With r²SCAN+rVV10, we obtain for Cs2ScTiO3N [P21/m] a modulus of rigidity of 30 GPa and a modulus of elasticity in tension of 76 GPa.